DFT results

Q: What does r2SCAN meta-GGA give for Li1 N2 Ti3 [P63/mmc, No. 194]?
A: The density ρ is 3.85 g/cm3, the energy above the convex hull of competing phases is 167 meV per atom, the cohesive energy (E_coh) is 5.43 eV per atom and the total DOS at the Fermi energy is 0.65 per eV per atom.

Q: What does r2SCAN meta-GGA give for Zr6ON2 [P-31m]?
A: The theoretical band gap is 0.0 eV.

Task: estimate the HSE06 hybrid DFT result for Gd3 O6 Y1 [R-3, No. 148].
Answer: theoretical smallest direct band-gap energy E_g,dir 5.52 eV

Task: estimate the the Bethe-Salpeter equation for an X-ray absorption spectrum (on r2SCAN's bands) result for tetrafluoromethane phase II.
Answer: Bethe–Salpeter C 1s photoabsorption cross section at the lowest-energy peak 35.6 Mb

Q: What does r2SCAN meta-GGA give for Na2 Pt1 Sr3 [Cmmm, No. 65]?
A: The mean atomic volume is 42 Å3/atom.

Task: estimate the isotropic Eliashberg theory in r2SCAN result for Ag3 O1 [P-31m, No. 162].
Answer: superconducting transition temperature from isotropic Eliashberg theory 0.0 K

Task: estimate the r2SCAN+U result for trirutile-type lithium hexafluoromolybdate(IV) [P42/mnm, No. 136] (remark: the magnetic order is undecided).
Answer: largest atomic magnetic moment 1.11 Bohr magnetons, saturation magnetic polarisation J_s 0.23 T and min(E_non-FM) − E_FM 0.0 meV per magnetic atom

Task: estimate the r2SCAN meta-GGA result for Ca1 O6 Pr1 Sb1 Sr1 [P-1, No. 2].
Answer: formation enthalpy -2.8 eV per atom